Relaxed structures from a DFT study of the W adatom on Si-terminated C11b WSi2(112)

They can include metastable forms and reference structures, such as a clean host or a free molecule. Learned potentials proposed many of the starting structures, and made any amorphous part.

A slab (Si120W49), relaxed in r2SCAN with the first 72 atoms held:
169
Lattice="9.029 -13.6248 0 9.029 13.6248 0 0 0 24" pbc="T T F"
Si 7.861 -11.354 6.5
Si 7.861 -6.812 6.5
Si 12.375 -6.812 6.5
Si 3.346 -2.271 6.5
Si 7.861 -2.271 6.5
Si 12.375 -2.271 6.5
Si 3.346 2.271 6.5
Si 7.861 2.271 6.5
Si 12.375 2.271 6.5
Si 7.861 6.812 6.5
Si 12.375 6.812 6.5
Si 7.861 11.354 6.5
Si 6.716 -9.083 7.166
Si 11.231 -9.083 7.166
Si 6.716 -4.542 7.166
Si 11.231 -4.542 7.166
Si 2.202 0 7.166
Si 6.716 0 7.166
Si 11.231 0 7.166
Si 15.745 0 7.166
Si 6.716 4.542 7.166
Si 11.231 4.542 7.166
Si 6.716 9.083 7.166
Si 11.231 9.083 7.166
W 10.117 -11.354 7.814
W 5.602 -6.812 7.814
W 10.117 -6.812 7.814
W 5.602 -2.271 7.814
W 10.117 -2.271 7.814
W 14.631 -2.271 7.814
W 5.602 2.271 7.814
W 10.117 2.271 7.814
W 14.631 2.271 7.814
W 5.602 6.812 7.814
W 10.117 6.812 7.814
W 10.117 11.354 7.814
Si 9.003 -9.083 8.463
Si 4.489 -4.542 8.463
Si 9.003 -4.542 8.463
Si 13.518 -4.542 8.463
Si 4.489 0 8.463
Si 9.003 0 8.463
Si 13.518 0 8.463
Si 18.032 0 8.463
Si 4.489 4.542 8.463
Si 9.003 4.542 8.463
Si 13.518 4.542 8.463
Si 9.003 9.083 8.463
Si 7.859 -11.354 9.129
Si 7.859 -6.812 9.129
Si 12.373 -6.812 9.129
Si 3.344 -2.271 9.129
Si 7.859 -2.271 9.129
Si 12.373 -2.271 9.129
Si 3.344 2.271 9.129
Si 7.858 2.271 9.129
Si 12.373 2.271 9.129
Si 7.858 6.812 9.129
Si 12.373 6.812 9.129
Si 7.859 11.354 9.129
W 6.745 -9.083 9.777
W 11.259 -9.083 9.777
W 6.745 -4.542 9.777
W 11.259 -4.542 9.777
W 2.23 0 9.777
W 6.745 0 9.777
W 11.259 0 9.777
W 15.774 0 9.777
W 6.745 4.542 9.777
W 11.259 4.542 9.777
W 6.745 9.083 9.777
W 11.259 9.083 9.777
Si 10.139 -11.353 10.446
Si 5.608 -6.812 10.427
Si 10.125 -6.81 10.429
Si 5.613 -2.267 10.432
Si 10.126 -2.267 10.431
Si 14.642 -2.27 10.426
Si 5.605 2.268 10.418
Si 10.125 2.274 10.439
Si 14.643 2.271 10.433
Si 5.615 6.81 10.435
Si 10.126 6.807 10.438
Si 10.127 11.352 10.431
Si 8.998 -9.096 11.107
Si 4.479 -4.541 11.097
Si 8.992 -4.54 11.099
Si 13.509 -4.543 11.097
Si 4.471 -0.011 11.088
Si 8.991 -0.002 11.092
Si 13.508 0.001 11.098
Si 18.03 0.012 11.108
Si 4.468 4.548 11.083
Si 8.989 4.54 11.109
Si 13.505 4.54 11.098
Si 8.993 9.08 11.1
W 7.851 -11.353 11.728
W 7.864 -6.809 11.746
W 12.382 -6.805 11.736
W 3.352 -2.282 11.737
W 12.386 -2.276 11.738
W 12.381 2.271 11.74
W 7.864 6.817 11.747
W 12.382 6.812 11.737
W 7.867 11.353 11.741
W 7.861 -2.281 11.756
W 3.359 2.278 11.775
W 7.849 2.272 11.765
Si 6.718 -9.076 12.334
Si 6.719 -4.536 12.344
Si 11.239 -4.53 12.343
Si 11.243 0.01 12.342
Si 15.756 -0.005 12.337
Si 11.225 4.552 12.345
Si 6.723 9.079 12.344
Si 11.233 9.06 12.343
Si 11.24 -9.083 12.382
Si 2.217 -0.003 12.385
Si 6.726 0.009 12.366
Si 6.719 4.523 12.354
Si 5.602 2.272 13.105
Si 5.625 -6.828 13.226
Si 10.155 -6.818 13.188
Si 5.625 -2.297 13.206
Si 10.182 -2.287 13.216
Si 14.669 -2.258 13.211
Si 10.161 2.256 13.246
Si 14.667 2.271 13.198
Si 5.63 6.853 13.197
Si 10.159 11.36 13.204
Si 10.175 6.804 13.289
Si 10.333 -11.358 13.398
W 8.955 -9.069 13.648
W 4.449 -4.537 13.649
W 4.461 0.003 13.63
W 8.99 -0.01 13.622
W 17.994 -0.011 13.647
W 13.477 4.541 13.649
W 4.439 4.553 13.647
W 8.961 -4.546 13.655
W 13.478 -4.54 13.653
W 13.485 -0.001 13.655
W 8.948 4.528 13.658
W 8.958 9.088 13.651
Si 7.933 -11.357 14.305
Si 7.906 -6.857 14.341
Si 12.403 -6.869 14.341
Si 7.976 -2.34 14.342
Si 12.416 -2.312 14.337
Si 3.384 -2.204 14.34
Si 12.407 2.237 14.334
Si 12.385 6.814 14.341
Si 7.93 6.882 14.335
Si 7.904 11.397 14.333
Si 7.906 2.208 14.383
Si 6.654 -9.238 14.787
Si 11.149 -4.863 14.8
Si 6.63 -4.833 14.798
Si 6.722 -0.44 14.843
Si 11.153 -0.246 14.804
Si 15.699 0.115 14.797
W 3.589 2.319 14.783
Si 11.157 4.359 14.809
Si 6.629 4.956 14.793
Si 6.641 9.348 14.809
Si 11.16 9.358 14.795
Si 11.081 -9.419 14.928
Si 2.117 0.37 14.902
Si 5.796 1.557 15.63

A slab (Si120W49), relaxed in r2SCAN with the first 72 atoms held:
169
Lattice="9.029 -13.6248 0 9.029 13.6248 0 0 0 24" pbc="T T F"
Si 7.861 -11.354 6.5
Si 7.861 -6.812 6.5
Si 12.375 -6.812 6.5
Si 3.346 -2.271 6.5
Si 7.861 -2.271 6.5
Si 12.375 -2.271 6.5
Si 3.346 2.271 6.5
Si 7.861 2.271 6.5
Si 12.375 2.271 6.5
Si 7.861 6.812 6.5
Si 12.375 6.812 6.5
Si 7.861 11.354 6.5
Si 6.716 -9.083 7.166
Si 11.231 -9.083 7.166
Si 6.716 -4.542 7.166
Si 11.231 -4.542 7.166
Si 2.202 0 7.166
Si 6.716 0 7.166
Si 11.231 0 7.166
Si 15.745 0 7.166
Si 6.716 4.542 7.166
Si 11.231 4.542 7.166
Si 6.716 9.083 7.166
Si 11.231 9.083 7.166
W 10.117 -11.354 7.814
W 5.602 -6.812 7.814
W 10.117 -6.812 7.814
W 5.602 -2.271 7.814
W 10.117 -2.271 7.814
W 14.631 -2.271 7.814
W 5.602 2.271 7.814
W 10.117 2.271 7.814
W 14.631 2.271 7.814
W 5.602 6.812 7.814
W 10.117 6.812 7.814
W 10.117 11.354 7.814
Si 9.003 -9.083 8.463
Si 4.489 -4.542 8.463
Si 9.003 -4.542 8.463
Si 13.518 -4.542 8.463
Si 4.489 0 8.463
Si 9.003 0 8.463
Si 13.518 0 8.463
Si 18.032 0 8.463
Si 4.489 4.542 8.463
Si 9.003 4.542 8.463
Si 13.518 4.542 8.463
Si 9.003 9.083 8.463
Si 7.859 -11.354 9.129
Si 7.859 -6.812 9.129
Si 12.373 -6.812 9.129
Si 3.344 -2.271 9.129
Si 7.859 -2.271 9.129
Si 12.373 -2.271 9.129
Si 3.344 2.271 9.129
Si 7.858 2.271 9.129
Si 12.373 2.271 9.129
Si 7.858 6.812 9.129
Si 12.373 6.812 9.129
Si 7.859 11.354 9.129
W 6.745 -9.083 9.777
W 11.259 -9.083 9.777
W 6.745 -4.542 9.777
W 11.259 -4.542 9.777
W 2.23 0 9.777
W 6.745 0 9.777
W 11.259 0 9.777
W 15.774 0 9.777
W 6.745 4.542 9.777
W 11.259 4.542 9.777
W 6.745 9.083 9.777
W 11.259 9.083 9.777
Si 10.122 -11.355 10.393
Si 5.612 -6.807 10.43
Si 10.128 -6.809 10.431
Si 5.61 -2.266 10.433
Si 10.127 -2.267 10.431
Si 14.643 -2.27 10.434
Si 5.618 2.273 10.426
Si 10.126 2.275 10.427
Si 14.634 2.274 10.416
Si 5.612 6.813 10.434
Si 10.127 6.816 10.433
Si 10.129 11.353 10.435
Si 8.992 -9.076 11.1
Si 4.478 -4.54 11.101
Si 8.993 -4.539 11.1
Si 13.506 -4.544 11.102
Si 4.478 0.001 11.097
Si 8.992 0 11.098
Si 13.51 -0.003 11.1
Si 18.021 -0.012 11.098
Si 4.474 4.538 11.101
Si 8.992 4.541 11.099
Si 13.51 4.544 11.099
Si 8.993 9.08 11.1
W 7.866 -6.802 11.738
W 7.866 -2.271 11.746
W 12.381 -2.273 11.746
W 3.35 2.269 11.72
W 7.871 2.271 11.745
W 12.385 2.271 11.743
W 7.867 6.809 11.744
W 12.383 6.812 11.745
W 7.863 11.341 11.732
W 7.873 -11.357 11.777
W 12.377 -6.817 11.759
W 3.348 -2.267 11.752
Si 6.735 -9.07 12.345
Si 6.721 -4.532 12.348
Si 11.238 -4.535 12.348
Si 11.237 0.011 12.343
Si 15.765 -0.003 12.349
Si 6.724 4.55 12.346
Si 11.234 4.553 12.341
Si 6.721 9.088 12.345
Si 11.232 9.101 12.347
Si 11.238 -9.084 12.374
Si 2.209 -0.016 12.375
Si 6.726 0.006 12.35
Si 10.148 -11.358 13.024
Si 5.641 -6.818 13.228
Si 10.151 -6.828 13.217
Si 5.64 -2.287 13.249
Si 10.154 -2.288 13.213
Si 14.677 -2.284 13.234
Si 5.649 2.253 13.221
Si 10.158 2.254 13.218
Si 14.655 2.256 13.187
Si 5.649 6.799 13.239
Si 10.159 6.802 13.231
Si 10.165 11.357 13.277
W 4.452 -4.54 13.649
W 4.466 0.003 13.642
W 8.968 -9.067 13.659
W 8.96 -4.54 13.656
W 13.479 -4.537 13.654
W 8.966 0.003 13.652
W 13.478 0.003 13.652
W 17.994 -0.016 13.658
W 4.45 4.544 13.66
W 8.96 4.545 13.655
W 13.478 4.542 13.651
W 8.957 9.084 13.65
Si 7.9 -6.857 14.341
Si 12.416 -6.844 14.348
Si 3.361 -2.28 14.348
Si 7.903 -2.31 14.34
Si 12.426 -2.318 14.342
Si 3.377 2.245 14.313
Si 7.914 2.221 14.342
Si 12.427 2.222 14.335
Si 7.906 6.77 14.339
Si 12.415 6.772 14.342
Si 7.899 11.325 14.328
Si 7.937 -11.39 14.46
Si 6.636 -9.28 14.795
Si 6.64 -4.786 14.814
Si 11.149 -4.82 14.812
Si 6.634 -0.262 14.825
Si 11.144 -0.312 14.806
Si 15.673 -0.206 14.805
Si 6.627 4.234 14.811
Si 11.146 4.238 14.799
Si 6.644 8.814 14.811
Si 11.159 8.846 14.805
Si 11.2 -9.242 14.925
Si 2.193 0.054 14.93
W 10.2 -11.414 15.467

A slab (Si120W49), relaxed in r2SCAN with the first 72 atoms held:
169
Lattice="9.029 -13.6248 0 9.029 13.6248 0 0 0 24" pbc="T T F"
Si 7.861 -11.354 6.5
Si 7.861 -6.812 6.5
Si 12.375 -6.812 6.5
Si 3.346 -2.271 6.5
Si 7.861 -2.271 6.5
Si 12.375 -2.271 6.5
Si 3.346 2.271 6.5
Si 7.861 2.271 6.5
Si 12.375 2.271 6.5
Si 7.861 6.812 6.5
Si 12.375 6.812 6.5
Si 7.861 11.354 6.5
Si 6.716 -9.083 7.166
Si 11.231 -9.083 7.166
Si 6.716 -4.542 7.166
Si 11.231 -4.542 7.166
Si 2.202 0 7.166
Si 6.716 0 7.166
Si 11.231 0 7.166
Si 15.745 0 7.166
Si 6.716 4.542 7.166
Si 11.231 4.542 7.166
Si 6.716 9.083 7.166
Si 11.231 9.083 7.166
W 10.117 -11.354 7.814
W 5.602 -6.812 7.814
W 10.117 -6.812 7.814
W 5.602 -2.271 7.814
W 10.117 -2.271 7.814
W 14.631 -2.271 7.814
W 5.602 2.271 7.814
W 10.117 2.271 7.814
W 14.631 2.271 7.814
W 5.602 6.812 7.814
W 10.117 6.812 7.814
W 10.117 11.354 7.814
Si 9.003 -9.083 8.463
Si 4.489 -4.542 8.463
Si 9.003 -4.542 8.463
Si 13.518 -4.542 8.463
Si 4.489 0 8.463
Si 9.003 0 8.463
Si 13.518 0 8.463
Si 18.032 0 8.463
Si 4.489 4.542 8.463
Si 9.003 4.542 8.463
Si 13.518 4.542 8.463
Si 9.003 9.083 8.463
Si 7.859 -11.354 9.129
Si 7.859 -6.812 9.129
Si 12.373 -6.812 9.129
Si 3.344 -2.271 9.129
Si 7.859 -2.271 9.129
Si 12.373 -2.271 9.129
Si 3.344 2.271 9.129
Si 7.858 2.271 9.129
Si 12.373 2.271 9.129
Si 7.858 6.812 9.129
Si 12.373 6.812 9.129
Si 7.859 11.354 9.129
W 6.745 -9.083 9.777
W 11.259 -9.083 9.777
W 6.745 -4.542 9.777
W 11.259 -4.542 9.777
W 2.23 0 9.777
W 6.745 0 9.777
W 11.259 0 9.777
W 15.774 0 9.777
W 6.745 4.542 9.777
W 11.259 4.542 9.777
W 6.745 9.083 9.777
W 11.259 9.083 9.777
Si 10.131 -11.359 10.431
Si 5.621 -6.817 10.441
Si 10.127 -6.81 10.427
Si 5.611 -2.266 10.429
Si 10.127 -2.272 10.428
Si 14.644 -2.271 10.429
Si 5.612 2.273 10.431
Si 10.124 2.272 10.421
Si 14.641 2.273 10.424
Si 5.615 6.815 10.432
Si 10.13 6.815 10.428
Si 10.127 11.357 10.429
Si 8.986 -9.102 11.019
Si 4.479 -4.541 11.1
Si 8.995 -4.537 11.103
Si 13.506 -4.537 11.108
Si 4.474 0.004 11.109
Si 8.991 0.001 11.098
Si 13.508 -0.004 11.093
Si 18.024 -0.004 11.101
Si 4.483 4.544 11.073
Si 8.997 4.542 11.099
Si 13.506 4.546 11.113
Si 8.995 9.083 11.1
W 7.86 -11.372 11.732
W 3.354 -2.27 11.746
W 7.865 -2.259 11.745
W 12.388 -2.264 11.747
W 7.87 2.269 11.747
W 12.385 2.269 11.741
W 7.872 6.816 11.748
W 12.385 6.811 11.746
W 7.869 11.346 11.748
W 7.877 -6.824 11.795
W 12.379 -6.801 11.76
W 3.348 2.27 11.767
Si 6.72 -4.555 12.349
Si 11.238 -4.547 12.349
Si 6.718 0.012 12.347
Si 11.241 0.004 12.345
Si 15.753 0.002 12.344
Si 11.247 4.544 12.348
Si 6.73 4.553 12.337
Si 6.722 9.086 12.349
Si 11.242 9.091 12.348
Si 6.696 -9.084 12.393
Si 11.27 -9.071 12.353
Si 2.202 0.015 12.354
Si 10.165 -6.802 13.224
Si 14.664 -2.304 13.219
Si 5.632 -2.245 13.201
Si 10.165 -2.249 13.214
Si 5.626 2.275 13.203
Si 10.164 2.273 13.215
Si 14.639 2.253 13.157
Si 5.63 6.804 13.214
Si 10.161 6.804 13.209
Si 10.163 11.337 13.222
Si 10.169 -11.364 13.266
Si 5.657 -6.819 13.308
W 8.954 -9.11 13.54
W 4.45 -4.533 13.649
W 8.973 -4.507 13.647
W 13.48 0.006 13.65
W 4.47 4.556 13.6
W 13.452 -4.549 13.673
W 4.427 0.024 13.676
W 8.959 0.006 13.656
W 17.986 -0.007 13.651
W 8.977 4.541 13.654
W 13.485 4.531 13.674
W 8.962 9.083 13.657
Si 7.895 -11.403 14.298
Si 3.382 -2.318 14.341
Si 7.888 -2.236 14.333
Si 12.398 -2.229 14.339
Si 7.889 2.264 14.336
Si 12.411 2.26 14.335
Si 7.899 6.765 14.338
Si 12.418 6.78 14.335
Si 7.905 11.295 14.342
Si 12.35 -6.923 14.413
Si 7.895 -6.672 14.444
Si 3.353 2.381 14.432
Si 6.648 -4.316 14.816
Si 11.16 -4.316 14.814
Si 2.112 -0.295 14.816
Si 15.668 -0.323 14.809
Si 6.64 0.002 14.828
Si 11.169 0.074 14.834
Si 6.639 4.366 14.799
Si 11.186 4.428 14.818
Si 6.631 8.808 14.817
Si 11.16 8.844 14.824
Si 6.713 -9.431 14.994
W 10.978 -9.082 14.965
Si 8.627 -8.303 15.978

A slab (Si120W49), relaxed in r2SCAN with the first 72 atoms held:
169
Lattice="9.029 -13.6248 0 9.029 13.6248 0 0 0 24" pbc="T T F"
Si 7.861 -11.354 6.5
Si 7.861 -6.812 6.5
Si 12.375 -6.812 6.5
Si 3.346 -2.271 6.5
Si 7.861 -2.271 6.5
Si 12.375 -2.271 6.5
Si 3.346 2.271 6.5
Si 7.861 2.271 6.5
Si 12.375 2.271 6.5
Si 7.861 6.812 6.5
Si 12.375 6.812 6.5
Si 7.861 11.354 6.5
Si 6.716 -9.083 7.166
Si 11.231 -9.083 7.166
Si 6.716 -4.542 7.166
Si 11.231 -4.542 7.166
Si 2.202 0 7.166
Si 6.716 0 7.166
Si 11.231 0 7.166
Si 15.745 0 7.166
Si 6.716 4.542 7.166
Si 11.231 4.542 7.166
Si 6.716 9.083 7.166
Si 11.231 9.083 7.166
W 10.117 -11.354 7.814
W 5.602 -6.812 7.814
W 10.117 -6.812 7.814
W 5.602 -2.271 7.814
W 10.117 -2.271 7.814
W 14.631 -2.271 7.814
W 5.602 2.271 7.814
W 10.117 2.271 7.814
W 14.631 2.271 7.814
W 5.602 6.812 7.814
W 10.117 6.812 7.814
W 10.117 11.354 7.814
Si 9.003 -9.083 8.463
Si 4.489 -4.542 8.463
Si 9.003 -4.542 8.463
Si 13.518 -4.542 8.463
Si 4.489 0 8.463
Si 9.003 0 8.463
Si 13.518 0 8.463
Si 18.032 0 8.463
Si 4.489 4.542 8.463
Si 9.003 4.542 8.463
Si 13.518 4.542 8.463
Si 9.003 9.083 8.463
Si 7.859 -11.354 9.129
Si 7.859 -6.812 9.129
Si 12.373 -6.812 9.129
Si 3.344 -2.271 9.129
Si 7.859 -2.271 9.129
Si 12.373 -2.271 9.129
Si 3.344 2.271 9.129
Si 7.858 2.271 9.129
Si 12.373 2.271 9.129
Si 7.858 6.812 9.129
Si 12.373 6.812 9.129
Si 7.859 11.354 9.129
W 6.745 -9.083 9.777
W 11.259 -9.083 9.777
W 6.745 -4.542 9.777
W 11.259 -4.542 9.777
W 2.23 0 9.777
W 6.745 0 9.777
W 11.259 0 9.777
W 15.774 0 9.777
W 6.745 4.542 9.777
W 11.259 4.542 9.777
W 6.745 9.083 9.777
W 11.259 9.083 9.777
Si 10.132 -11.362 10.43
Si 5.608 -6.816 10.424
Si 10.131 -6.81 10.406
Si 5.608 -2.263 10.425
Si 10.136 -2.276 10.447
Si 14.642 -2.272 10.437
Si 5.614 2.278 10.437
Si 10.123 2.274 10.43
Si 14.636 2.272 10.428
Si 5.614 6.819 10.424
Si 10.127 6.816 10.426
Si 10.126 11.355 10.433
Si 8.991 -9.102 11.032
Si 4.478 -4.537 11.084
Si 9.004 -4.535 11.11
Si 13.502 -4.542 11.092
Si 4.477 0.006 11.102
Si 8.991 -0.002 11.104
Si 13.505 -0.011 11.1
Si 18.023 -0.005 11.098
Si 8.995 4.539 11.1
Si 13.507 4.539 11.113
Si 4.474 4.558 11.098
Si 8.989 9.084 11.094
W 7.854 -11.372 11.725
W 12.392 -6.809 11.72
W 3.352 -2.26 11.729
W 7.863 -2.263 11.748
W 12.386 -2.269 11.748
W 7.862 2.272 11.748
W 12.378 2.264 11.736
W 7.875 6.808 11.74
W 12.382 6.815 11.739
W 7.869 11.355 11.739
W 7.882 -6.835 11.808
W 3.353 2.28 11.767
Si 2.2 -0.019 12.338
Si 6.715 0.026 12.345
Si 11.233 0.012 12.337
Si 15.743 0.004 12.339
Si 11.236 4.547 12.345
Si 6.717 4.552 12.338
Si 6.718 9.101 12.335
Si 11.22 9.109 12.329
Si 6.703 -9.096 12.4
Si 11.259 -9.12 12.404
Si 6.719 -4.533 12.355
Si 11.266 -4.545 12.501
Si 10.162 -6.805 13.05
Si 5.671 6.793 13.149
Si 10.149 -11.35 13.223
Si 5.578 -6.816 13.212
Si 5.61 -2.263 13.201
Si 10.158 -2.333 13.248
Si 14.677 -2.278 13.219
Si 14.639 2.247 13.189
Si 5.618 2.261 13.24
Si 10.171 2.253 13.239
Si 10.163 6.803 13.229
Si 10.176 11.362 13.297
W 8.951 -9.136 13.565
W 4.419 -4.511 13.618
W 13.554 -4.537 13.628
W 17.983 0.001 13.644
W 8.97 4.538 13.648
W 8.966 9.085 13.64
W 8.914 -4.566 13.673
W 4.438 0.016 13.655
W 8.951 0.006 13.658
W 13.471 -0.004 13.656
W 13.478 4.534 13.667
W 4.45 4.564 13.662
Si 7.893 -11.407 14.308
Si 3.345 -2.253 14.336
Si 7.894 -2.312 14.338
Si 7.922 2.223 14.337
Si 12.431 2.219 14.341
Si 7.924 6.754 14.336
Si 12.416 6.78 14.347
Si 7.915 11.301 14.326
Si 12.622 -6.698 14.413
Si 12.442 -2.405 14.388
Si 3.318 2.412 14.405
Si 7.709 -6.703 14.453
Si 6.563 -4.58 14.811
Si 11.139 -0.418 14.756
Si 6.623 -0.272 14.795
Si 15.662 -0.303 14.788
Si 2.13 0.279 14.778
Si 6.639 4.217 14.781
Si 11.172 4.276 14.794
Si 6.674 8.776 14.789
Si 11.168 8.883 14.784
Si 6.68 -9.443 14.973
W 10.921 -8.363 15.005
Si 9.99 -6.08 15.395
Si 8.535 -8.263 15.994

A slab (Si120W49), relaxed in r2SCAN with the first 72 atoms held:
169
Lattice="9.029 -13.6248 0 9.029 13.6248 0 0 0 24" pbc="T T F"
Si 7.861 -11.354 6.5
Si 7.861 -6.812 6.5
Si 12.375 -6.812 6.5
Si 3.346 -2.271 6.5
Si 7.861 -2.271 6.5
Si 12.375 -2.271 6.5
Si 3.346 2.271 6.5
Si 7.861 2.271 6.5
Si 12.375 2.271 6.5
Si 7.861 6.812 6.5
Si 12.375 6.812 6.5
Si 7.861 11.354 6.5
Si 6.716 -9.083 7.166
Si 11.231 -9.083 7.166
Si 6.716 -4.542 7.166
Si 11.231 -4.542 7.166
Si 2.202 0 7.166
Si 6.716 0 7.166
Si 11.231 0 7.166
Si 15.745 0 7.166
Si 6.716 4.542 7.166
Si 11.231 4.542 7.166
Si 6.716 9.083 7.166
Si 11.231 9.083 7.166
W 10.117 -11.354 7.814
W 5.602 -6.812 7.814
W 10.117 -6.812 7.814
W 5.602 -2.271 7.814
W 10.117 -2.271 7.814
W 14.631 -2.271 7.814
W 5.602 2.271 7.814
W 10.117 2.271 7.814
W 14.631 2.271 7.814
W 5.602 6.812 7.814
W 10.117 6.812 7.814
W 10.117 11.354 7.814
Si 9.003 -9.083 8.463
Si 4.489 -4.542 8.463
Si 9.003 -4.542 8.463
Si 13.518 -4.542 8.463
Si 4.489 0 8.463
Si 9.003 0 8.463
Si 13.518 0 8.463
Si 18.032 0 8.463
Si 4.489 4.542 8.463
Si 9.003 4.542 8.463
Si 13.518 4.542 8.463
Si 9.003 9.083 8.463
Si 7.859 -11.354 9.129
Si 7.859 -6.812 9.129
Si 12.373 -6.812 9.129
Si 3.344 -2.271 9.129
Si 7.859 -2.271 9.129
Si 12.373 -2.271 9.129
Si 3.344 2.271 9.129
Si 7.858 2.271 9.129
Si 12.373 2.271 9.129
Si 7.858 6.812 9.129
Si 12.373 6.812 9.129
Si 7.859 11.354 9.129
W 6.745 -9.083 9.777
W 11.259 -9.083 9.777
W 6.745 -4.542 9.777
W 11.259 -4.542 9.777
W 2.23 0 9.777
W 6.745 0 9.777
W 11.259 0 9.777
W 15.774 0 9.777
W 6.745 4.542 9.777
W 11.259 4.542 9.777
W 6.745 9.083 9.777
W 11.259 9.083 9.777
Si 10.131 -11.354 10.434
Si 5.608 -6.81 10.416
Si 10.12 -6.803 10.381
Si 5.61 -2.264 10.426
Si 10.131 -2.262 10.425
Si 14.64 -2.268 10.429
Si 5.609 2.268 10.423
Si 10.13 2.274 10.424
Si 14.641 2.271 10.424
Si 5.62 6.817 10.421
Si 10.129 6.815 10.423
Si 10.125 11.356 10.427
Si 8.993 -9.094 11.079
Si 4.475 -4.542 11.098
Si 8.993 -4.518 11.073
Si 13.501 -4.537 11.112
Si 4.474 -0.001 11.099
Si 8.994 0 11.098
Si 13.508 -0.004 11.099
Si 18.021 -0.008 11.103
Si 4.478 4.536 11.062
Si 9.001 4.539 11.092
Si 13.509 4.539 11.096
Si 8.991 9.08 11.099
W 12.381 -6.808 11.748
W 3.35 -2.278 11.749
W 7.867 -2.265 11.738
W 7.87 2.264 11.74
W 12.389 2.268 11.746
W 7.871 6.813 11.745
W 12.389 6.809 11.745
W 7.881 -11.353 11.764
W 7.873 -6.801 11.773
W 12.387 -2.273 11.754
W 3.354 2.267 11.779
W 7.864 11.343 11.752
Si 11.239 -9.05 12.321
Si 6.707 -4.535 12.342
Si 6.723 0.004 12.344
Si 11.237 0.01 12.349
Si 6.749 4.544 12.332
Si 11.243 4.546 12.347
Si 11.236 9.084 12.347
Si 6.718 -9.074 12.35
Si 11.237 -4.513 12.367
Si 2.202 0.013 12.359
Si 15.75 0.006 12.354
Si 6.715 9.083 12.353
Si 10.125 -6.757 13.006
Si 5.626 -6.823 13.203
Si 5.641 -2.291 13.198
Si 10.16 -2.278 13.22
Si 14.657 -2.31 13.218
Si 5.655 2.246 13.165
Si 10.164 2.254 13.226
Si 14.654 2.257 13.197
Si 5.656 6.786 13.182
Si 10.165 6.791 13.217
Si 10.151 11.322 13.194
Si 10.165 -11.393 13.273
W 8.996 -9.042 13.636
W 8.942 -4.506 13.602
W 4.45 4.539 13.595
W 8.976 4.543 13.64
W 13.428 -4.583 13.705
W 4.448 -4.547 13.657
W 4.443 -0.015 13.657
W 8.954 0.007 13.656
W 13.475 -0.001 13.654
W 17.978 -0.014 13.656
W 13.479 4.541 13.651
W 8.953 9.075 13.659
Si 7.9 -11.391 14.342
Si 3.41 -2.342 14.348
Si 7.91 -2.309 14.332
Si 7.913 2.234 14.339
Si 12.425 2.222 14.343
Si 7.914 6.746 14.344
Si 12.429 6.758 14.343
Si 7.915 11.285 14.349
Si 12.411 -6.932 14.36
Si 7.888 -6.821 14.408
Si 12.419 -2.317 14.36
Si 3.518 2.136 14.503
W 11.232 -9.446 14.835
Si 6.652 -9.322 14.827
Si 6.659 -4.714 14.812
Si 2.092 -0.415 14.81
Si 15.645 -0.374 14.816
Si 6.625 -0.331 14.811
Si 11.142 -0.309 14.816
Si 11.155 4.245 14.815
Si 6.65 4.266 14.792
Si 6.612 8.724 14.815
Si 11.14 8.761 14.81
Si 11.048 -4.903 14.916
Si 10.188 -7.28 15.573
